DFT results

- Zr2Si3 (space group Fdd2): GGA-PBEsol mean density of states in a window of roughly ±0.2 eV centred on EF 0.512 states/eV per atom, VRH shear modulus G 63.59 GPa, Young's modulus E in the Hill approximation 166.0 GPa, ν (Hill average) 0.305, aggregate compressional wave velocity VP 6.434 km s⁻¹, transverse sound velocity vt of the polycrystalline aggregate 3.408 km s⁻¹
- Cs3RbAg2P2 (space group Pm): GGA-PBEsol hole conductivity effective mass (directional harmonic mean) 1.151 m0, VRH shear modulus G 8.02 GPa, Young's modulus E in the Hill approximation 21.28 GPa, ν (Hill average) 0.327, aggregate compressional wave velocity VP 2.530 km s⁻¹
- Na2PbGeSe4 (space group Cm): r²SCAN lowest zone-center optical phonon frequency (negative if imaginary) 41.96 cm⁻¹
- ReO3-type aluminium trifluoride: EV93 orientationally averaged electronic relative permittivity εr,∞ 1.865, long-wavelength refractive index n∞ averaged over polarisation directions 1.366, birefringence Δn (ne − no) 0.000; vs expt.: AlF3 (triclinic): refractive index = 1.38 (at 589 nm)
- ordered ZnS0.4Se0.6 (space group R3m): Stillinger-Weber (force field) volume 21.6 Å³/atom
- In3BSb4 (space group I-42m): GGA-PBEsol stiffness matrix element C44 34.31 GPa, ν (Hill average) 0.282, Vickers hardness (empirical model) 4.023 GPa, aggregate compressional wave velocity VP 3.845 km s⁻¹, transverse sound velocity vt of the polycrystalline aggregate 2.119 km s⁻¹, θD^el 227.6 K
- SrBa2PbTeSe3 (space group Pm): GGA-PBEsol average electron effective mass 0.40 m0
- BaCa2Zn3O3S3 (space group R3): LC-ωPBE calculated band gap 8.88 eV
- MgLuCu3Ag (space group R3m): PET-OMAD-S (machine-learned potential) B0 99 GPa
- PdPtSi2 (space group Pmc21), lattice parameters set to CoPtSi2 values: GGA-PBEsol bulk resistivity at room temperature 14.2 uOhm cm
- K4SeSO6 (space group P3m1), -1% equibiaxial strain in (0001): r2SCAN+D3(BJ) calculated band gap 4.82 eV
- LaAlF6 (space group Fm-3m): PBEsol+SOC (remark: without LO-TO splitting) highest-frequency Γ mode without LO–TO splitting 622 cm⁻¹